At the HSE level, pyrochlore yttrium dititanate in Fd-3m (remark: the highest polar mode's) shows a Γ-point TO mode frequency of 555 1/cm.
At the r2SCAN+rVV10 level, Ba2CuTeO6 in C2/m (remark: the highest polar mode's) shows a Γ-point TO mode frequency of 706 1/cm.
According to r2SCANh, scheelite-type calcium molybdenum oxide in I4<sub>1</sub>/a (remark: the highest polar mode's) has a Γ-point TO mode frequency of 811 1/cm.
At the DFT-LDA level, rutile SnO2 in P42/mnm (remark: the highest polar mode's) shows a Γ-point TO mode frequency of 597 1/cm.
At the RPBE level, tungsten tetrachloride oxide in I4 (remark: the highest polar mode's) shows a Γ-point TO mode frequency of 1001 1/cm.
According to r2SCANh, rock-salt RbF in Fm-3m has a Γ-point TO mode frequency of 159 1/cm. Experimentally, it has a zone-centre TO phonon of 163 cm⁻¹ (NaCl structure, 80 K, inelastic neutron scattering).
At the r2SCAN+U level, Sc<sub>3</sub>CrO<sub>6</sub> in R-3 (remark: the highest polar mode's) shows a Γ-point TO mode frequency of 635 1/cm.
At the PBE0 level, sanmartinite (zinc tungsten oxide) (remark: the highest polar mode's) shows a Γ-point TO mode frequency of 888 1/cm.
At the r2SCAN-L level, rock-salt lead monoselenide in Fm-3m shows a Γ-point TO mode frequency of 28.4 1/cm. Experiment gives PbSe (Fm-3m) a zone-centre TO phonon of 44.4 cm⁻¹ (rock-salt).
At the GGA-PBEsol level, CrBr3 in R-3 (remark: the highest polar mode's) shows a Γ-point TO mode frequency of 302 1/cm.
At the MS2 level, rock-salt silver monobromide shows a Γ-point TO mode frequency of 81.0 1/cm. In experiments on it, the zone-centre TO phonon is 81 cm⁻¹ (far-infrared spectroscopy).
At the LAK level, perovskite KCoF3 in Pm-3m (remark: the highest polar mode's) shows a Γ-point TO mode frequency of 453 1/cm.
At the GGA-PBEsol level, pyrophanite (manganese metatitanate) (remark: the highest polar mode's) shows a Γ-point TO mode frequency of 629 1/cm.
According to GGA-PBE, rock-salt europium monoselenide has a Γ-point TO mode frequency of 133 1/cm. Measurements on it find a zone-centre TO phonon of 127 cm⁻¹ (face centered cubic).
At the HSEsol level, ErPO4 in I41/amd (remark: the highest polar mode's) shows a Γ-point TO mode frequency of 1096 1/cm.
According to r2SCAN+D3, zinc-blende HgSe in F-43m has a Γ-point TO mode frequency of 121 1/cm. In experiments on HgSe (F-43m), the zone-centre TO phonon is 130 cm⁻¹.
According to r2SCAN+D4, Nd2Zr2O7 in Fd-3m (remark: the highest polar mode's) has a Γ-point TO mode frequency of 501 1/cm.
At the RPBE level, zinc-blende ZnS in F-43m shows a Γ-point TO mode frequency of 246 1/cm. Measurements on it find a zone-centre TO phonon of 279 cm⁻¹ (zincblende).
According to DFT-LDA, marshite (copper monoiodide) has a Γ-point TO mode frequency of 155 1/cm. In the lab, it shows a zone-centre TO phonon of 127 cm⁻¹.
At the B3LYP level, gallium mononitride (remark: the highest polar mode's) shows a Γ-point TO mode frequency of 539 1/cm. Experiment gives GaN (P63mc) a zone-centre TO phonon of 559 cm⁻¹ (wurtzite, E1, unstrained).
According to BLYP, rock-salt cadmium monoxide has a Γ-point TO mode frequency of 204 1/cm. In experiments on CdO (Fm-3m), the zone-centre TO phonon is 32.5 meV.
According to r2SCAN0, gray tin (elemental tin) has a Γ-point TO mode frequency of 204 1/cm and a longitudinal-optical (LO) phonon frequency at the Brillouin zone center of 204 1/cm. As measured, it has a zone-centre TO phonon of 196.7 cm⁻¹ (α, bulk sample, Raman) and a zone-centre LO phonon of 197 cm⁻¹ (α, 300 K).
According to PBE0, LHO pyrochlore (remark: the highest polar mode's) has a Γ-point TO mode frequency of 500 1/cm.
At the HSE06+D3 level, rock-salt europium monotelluride in Fm-3m shows a Γ-point TO mode frequency of 117 1/cm. Experiment gives it a zone-centre TO phonon of 102.3 cm⁻¹ (IR measurements).
At the BLYP level, B2 thallium monobromide (remark: negative for an imaginary frequency, so the structure is unstable in this method) shows a Γ-point TO mode frequency of -27.4 1/cm. In the lab, TlBr (Pm-3m) shows a zone-centre TO phonon of 43 cm⁻¹ (table mostly at 300 K).
At the r2SCAN+rVV10 level, 2H-tungsten(IV) selenide (remark: the highest polar mode's) shows a Γ-point TO mode frequency of 308 1/cm.
At the HSE06+D3 level, burnt lime shows a Γ-point TO mode frequency of 305 1/cm. Experiment gives it a zone-centre TO phonon of 295 cm⁻¹.
According to B3LYP, MgAl2O4 spinel in Fd-3m (remark: the highest polar mode's) has a Γ-point TO mode frequency of 659 1/cm.
According to revPBE, zinc-blende GaP in F-43m has a Γ-point TO mode frequency of 339 1/cm. In experiments on it, the zone-centre TO phonon is 367 cm⁻¹ (300 K).
At the BLYP level, double perovskite cesium sodium iron chloride in Fm-3m (remark: the highest polar mode's) shows a Γ-point TO mode frequency of 199 1/cm.
According to r2SCAN0, kyawthuite (BiSbO4) in C2/c (remark: the highest polar mode's) has a Γ-point TO mode frequency of 750 1/cm.
At the DFT-LDA level, B1 lithium chloride shows a Γ-point TO mode frequency of 228 1/cm. When it is measured, the zone-centre TO phonon is 191 cm⁻¹ (table mostly at 300 K).